tetragonal C$_{4}$NbTi$_{3}$ (I4/mmm, no. 139) by linear response in PBEsol → electron-phonon coupling constant 0.40
Ba3SrSi8 (P-3m1) by linear response in PBEsol → electron-phonon coupling constant 0.34
rhombohedral NiSc$_{2}$Tc$_{3}$ (R$\bar{3}$m, no. 166), spin-orbit: if heavy by linear response in r²SCAN → electron-phonon coupling constant 0.55
cubic yttrium dodecaboride (YB$_{12}$) (Fm$\bar{3}$m, no. 225) by linear response in r²SCAN → electron-phonon coupling constant 0.28
tetragonal Ac$_{2}$Ge$_{4}$PdRh$_{3}$ (P$\bar{4}$m2, no. 115) by linear response in r²SCAN → electron-phonon coupling constant 0.87
InGeTe2 (R-3m) by linear response in PBEsol → electron-phonon coupling constant 0.84
hexagonal N$_{4}$NbTi$_{3}$ (P6$_{3}$/mmc, no. 194) by linear response in PBEsol → electron-phonon coupling constant 0.75
orthorhombic yttrium tritelluride (YTe$_{3}$) (Cmcm, no. 63) by linear response in PBEsol → electron-phonon coupling constant 0.36
rhombohedral N$_{6}$Sc$_{8}$Zr (R$\bar{3}$, no. 148) by linear response in r²SCAN → electron-phonon coupling constant 0.25
rhombohedral B$_{12}$Ta$_{5}$Tm (R$\bar{3}$m, no. 166) by linear response in r²SCAN → electron-phonon coupling constant 0.63
tetragonal FeScSi$_{3}$ (I4mm, no. 107), spin-orbit: if heavy by linear response in r²SCAN → electron-phonon coupling constant 0.49
orthorhombic C$_{4}$MoTi$_{3}$ (Cmmm, no. 65), spin-orbit: if heavy by linear response in r²SCAN → electron-phonon coupling constant 0.74
Pd3BiTe (R3) by linear response in r²SCAN → electron-phonon coupling constant 0.51
Cu3ZnS4 (P-43m) by linear response in r²SCAN → electron-phonon coupling constant 0.51
orthorhombic N$_{4}$ScW$_{2}$ (Pnnm, no. 58) by linear response in r²SCAN → electron-phonon coupling constant 0.74
cubic H$_{8}$Li$_{6}$Rh (Fm$\bar{3}$m, no. 225) by linear response in r²SCAN → electron-phonon coupling constant 0.30